Calculated properties

low-density amorphous InGaZnO4 (5.24 g/cm³), O atom (bonded to 1 In and 3 Zn; 2.88 Å from the defect) at interstitial H (charge -1; as H on metal; nearest metals Zn at 1.6 Å, Zn at 1.7 Å, In at 3.3 Å, Zn at 3.4 Å and Zn at 3.4 Å) by DFT (r2SCAN) (remark: such values missed their lab check; a learned potential made the glass; usually not the lowest form at this charge) => quadrupole coupling C_Q of ¹⁷O 3.17 MHz, field-gradient asymmetry η 0.71